{"formula": "Ti4InAg5Al6", "sg": "Fmmm", "xc": "r2SCAN meta-GGA", "volume [Å³ per atom]": 16.6}
{"formula": "(110) cubic GdInPd₂ surface", "sg": "Fm3̄m", "case": "7.1 Å thick film", "xc": "DFT (PBEsol)", "work function [eV]": 3.58}
{"formula": "IrNiSi", "sg": "F-43m", "case": "(110) surface, 7.7 Å film", "xc": "r2SCAN meta-GGA", "mean distance to the nearest neighbour [Å]": 2.330, "distance between the film's outermost nuclei [Å]": 5.775, "shortest distance between two atoms [Å]": 2.312}
{"formula": "rhombohedral CGaZr₂", "sg": "R3m", "case": "indium dopant on a gallium site (In(Ga)), on 1 of 7 sublattice sites", "xc": "DFT (PBEsol)", "substitution energy [eV]": 0.18}
{"formula": "(001) CrB-type manganese monoboride surface", "case": "17.6 Å thick film", "xc": "DFT (PBEsol)", "work function [eV]": 4.66}
{"formula": "Ru3PtAl4", "sg": "R-3m", "case": "(11-20) surface, 10.5 Å film", "xc": "r²SCAN+SOC", "work function [eV]": 4.77}
{"formula": "ZrCu5Al7", "sg": "C2", "case": "neutral Cu vacancy (next to 7 Al and 3 Cu), 26-atom cell, from the pure elements", "xc": "OFR2", "remark": "doubtful: it includes the strain energy of another functional's geometry", "formation energy [eV]": 0.98}
{"formula": "V3W6Cr2", "case": "(110) film, about 8 Å thick (on the ordered crystal's own axes)", "xc": "r2SCAN meta-GGA", "work function [eV]": 4.65}